Computed values

fluorosilicate glass (SiOF) with 7% F (modelled as Si36F8O68), one NO molecule, at one cell's bottleneck, in a ring of 7 Si and 7 O atoms, centred 2.09 Å from the nearest atom of the undisturbed glass, closest contact O to O 2.61 Å, at the transition state
functional: r²SCAN+rVV10
remark: the glass is a bond-switching model; the search can miss sites where the gas takes an electron or reacts
net charge of the molecule from Bader analysis: -0.03 e
retained fraction of the free molecule's spin moment, m/m_free: 0.97
bond length of the molecule: 1.164 Å
max. glass-atom displacement: 0.57 Å
glass strain energy: 0.28 eV